DFT results

When the formation of the CH₂Br⁺/I⁻ ion pair in electron collisions with free CH₂BrI molecules is calculated with PBE0-D3(BJ)//ωB97X-D3(BJ) (remark: not checked against measurements), the thermochemical threshold energy at 0 K is 7.86 eV.
When the gas-phase dissociative electron attachment e⁻ + PH2(OEt) → PH(OEt) + H⁻ is calculated with PBE0-D3(BJ)//ωB97X-D3(BJ) (remark: not checked against measurements), the thermochemical threshold energy at 0 K is 2.58 eV.
We ran CCSD(T)//ωB97X-D3(BJ) on the reaction CF₃SO₃H(g) + e⁻ → CF₂SO₂OH(g) + F⁻(g) (parent molecule: trifluoromethanesulfonic acid) (remark: not checked against measurements) and found that its thermochemical threshold energy at 0 K is 1.90 eV.
When the gas-phase dissociative electron attachment e⁻ + ZnMe2(NCMe) → ZnMe(NCMe)⁻ (as loosely held pieces) + CH3 (NCMe: acetonitrile) is calculated with ωB97M-V//ωB97X-D3(BJ) (remark: not checked against measurements), the thermochemical threshold energy at 0 K is 2.10 eV.
We ran B2GP-PLYP-D3(BJ)//ωB97X-D3(BJ) on dissociative electron ionisation of an isolated CClBrI molecule into CBrI⁺, atomic chlorine and 2 outgoing electrons (remark: not checked against measurements) and found that its thermochemical threshold energy at 0 K is 11.36 eV.
We ran PBE0-D3(BJ)//ωB97X-D3(BJ) on the gas-phase dissociative ionization e⁻ + TaF5(thf) → TaF5⁺ + THF + 2 e⁻ (thf: tetrahydrofuran) (remark: not checked against measurements) and found that its thermochemical threshold energy at 0 K is 14.47 eV.
We ran r2SCAN-D4//ωB97X-D3(BJ) on the gas-phase ion-pair formation e⁻ + AuMe3 → AuMe2⁻ + CH3⁺ + e⁻ (remark: not checked against measurements) and found that its thermochemical threshold energy at 0 K is 9.28 eV.
When the gas-phase dissociative electron attachment e⁻ + SnH2Me → SnHMe + H⁻ is calculated with r2SCAN-D4//ωB97X-D3(BJ) (remark: not checked against measurements), the thermochemical threshold energy at 0 K is 1.43 eV.